First-principles data

- interstitial Ni inside the layer in free-standing monolayer 1T-SnS2: r2SCAN+rVV10 (remark: the same atoms are lower as another defect; a charge between them is left out, and may be lower; such values missed their lab check) transition level above valence band (+2/0) 0.38 eV
- interstitial Cl in amorphous Ga-Zn oxide (Ga:Zn = 1:2), mean over sites, Fermi level at the conduction band minimum, against ½Cl2: HSE06 (relaxed in HSE06) (remark: a learned potential made the glass; not checked against measurements) formation energy (charge -1) -1.62 eV
- bare Ru(0001), one impact of a neutral 50 eV Ar atom, incident along the normal, on a line that passes 1.49 Å from Ru at the top and 1.54 Å from Ru at the top, slab at 0 K: r2SCAN molecular dynamics (remark: one trajectory, not a mean) greatest depth of the Ar (below the host's highest atom, negative above it) 1.77 Å, closest approach of the projectile to any Ru atom 1.62 Å, greatest recoil energy of any of the slab's Ru atoms 5.99 eV
- unsupported (001) nanosheet comprising 6 cationic layers of t-Hf0.5Zr0.5O2 (P42/nmc), Miller indices referred to a 3.6 × 3.6 × 5.2 Å cell, alternating Hf and Zr planes, 4 H2O adsorbed per 26 Å² cell on each surface: r2SCAN+rVV10 (remark: not checked against measurements; it may have no barrier to the lower form; some molecules are loosely bound and turn easily; sensitive to the arrangement of H; only metastable; the k-mesh can miss a band edge) electron affinity (from the bulk band edge, face with the higher vacuum level) 2.78 eV, electron affinity (from the bulk band edge, face with the lower vacuum level) 2.69 eV
- elementary step H2* → 2 H* on the Al-terminated (110) surface of Al3Ti bearing 17.1 preadsorbed Al per nm², surface cell area 1.4 nm²: optB88-vdW//rev-vdW-DF2 (remark: the same calculation in rev-vdW-DF2 missed its lab check on clean surfaces' barriers; DFT didn't follow the whole path; the clean surface's value is doubtful; it binds differently on the clean surface) energy of the transition state less that on the clean surface, both relative to the gas 0.55 eV
- ScAl7N8 (space group Cm), Bi on Sc's site, an ordered alloy, with the pure elements as reservoirs: r2SCAN with HSE06 band edges (remark: not checked against measurements) formation energy with Fermi level in mid gap 7.47 eV, most stable charge with Fermi level in mid gap 1 e
- corundum (Al2O3), C_{Al}-Ge_{Al} pair, charge -1, spin 1/2, about C3 symmetry, nucleus: C with 3 O at 1.41 Å and 1 Ge at 1.91 Å, part of the defect, 1.91 Å from the atom with the most spin: r2SCAN on HSE06 geometries (remark: this charge is never the stable one) net spin on the atom (in its Voronoi cell) 0.028 electrons
- hydroxylated monoclinic HfO2(-111), with 2.3 terminal OH and 2.3 bridging OH per nm², reaction O-H* + Mn(EtCp)2 → O-Mn(EtCp)* + EtCpH (first ligand exchange), 1.31 nm² cell: RPBE//r2SCAN+rVV10 (remark: r2SCAN+rVV10 missed its lab check on barriers; a lower path may exist; crowded by its periodic images) activation barrier (from the adsorbed state) 0.72 eV, reverse barrier (from the adsorbed products) 0.75 eV
- unsupported (101) nanosheet comprising 6 cationic layers of t-HfO2 (P42/nmc), indexed on a 3.6 × 3.6 × 5.2 Å cell, with 2 H2O taken up on each face, doped with 2 Y for Hf and 1 O vacancy per 45 Å² cell, dopants in the outermost cation layer at the face with the lower vacuum level before doping: LDA on r2SCAN+rVV10 geometries (remark: the same calculation in r2SCAN+rVV10 missed its lab check; includes the doped film's leaving its phase; the doped film is only metastable with the dopants in the middle) segregation energy from the film's middle (negative if favorable) -0.183 eV per Y
- decomposition of adsorbed RuH(PF3)2 to adsorbed RuH(PF3) and adsorbed PF3 on Al/Ru-terminated RuAl(110): optB88-vdW//rev-vdW-DF2 (remark: the same calculation in rev-vdW-DF2 missed its lab check) activation barrier from the adsorbed reactant 0.29 eV
- SiH2CH3 adsorbed on Si-terminated tetragonal WSi2(112) precovered with 4.8 CH3 per nm², surface cell area 1.24 nm²: optB88-vdW//rev-vdW-DF2 (remark: the same calculation in rev-vdW-DF2 missed its lab check on clean surfaces; the surface itself rearranges; an adsorbed state may be short-lived) change in adsorption energy from the clean surface (positive if weaker) 0.75 eV
- amorphous multicomponent oxide with In, Ga and Zn cations in a mole ratio of 2:1:1, O atom (bonded to 2 In and 2 Zn at 1.93 to 2.20 Å), defect-free quenched configuration #8: r2SCAN with semicore states (remark: such values missed their lab check; a learned potential made the glass; the sign means little, as η is near 1) quadrupole coupling C_Q of ¹⁷O -0.64 MHz
- AlH2I adsorbed on the Al/Cu-terminated (001) surface of η2-CuAl, indexed with b < c < a: r2SCAN+rVV10//rev-vdW-DF2 (remark: the same calculation in rev-vdW-DF2 missed its lab check) adsorption energy (negative if bound) -2.46 eV, formation energy (against Al(s), HI(g) and H2(g)) -2.45 eV
- a single Mg adatom on monolayer WSe2: r2SCAN+rVV10 (remark: this method missed its lab check on metal adatoms) adsorption energy from the free atom (negative if bound) -0.261 eV
- amorphous In-Ga-Zn oxide (In:Ga:Zn = 1:2:1), nearest metal to an H on metal at interstitial H (charge -1): LAK on r2SCAN geometries (remark: such values missed their lab check; a learned potential made the glass; most sites include a lasting rearrangement of the glass; most sites probably have a lower form) size of the quadrupole coupling C_Q of ⁷¹Ga (mean over 15 sites where that is Ga) 22.0 MHz, size of the quadrupole coupling C_Q of ⁷¹Ga (lowest of 15 sites where that is Ga) 3.8 MHz, size of the quadrupole coupling C_Q of ⁷¹Ga (highest of 15 sites where that is Ga) 34.4 MHz, scatter (1σ) of the size of the quadrupole coupling C_Q of ⁷¹Ga (over 15 sites where that is Ga) 8.7 MHz, size of the quadrupole coupling C_Q of ⁷¹Ga (mean over the 7 sites where it's bonded to 3 O and 1 H) 21.3 MHz, size of the quadrupole coupling C_Q of ⁷¹Ga (mean over the 8 sites where it's bonded to 4 O and 1 H) 22.6 MHz
- layer-doped t-HfO2 (P42/nmc, La cation fraction 6.25%, adjacent cation planes parallel to the polar phase's ac plane filled in succession, charge compensated by vacancies on 1.56% of the O sublattice), fully relaxed Hf30La2O63 supercell: LDA (remark: not checked against measurements; the tetragonal cell is distorted, and is tetragonal only on average) mean optical permittivity 5.17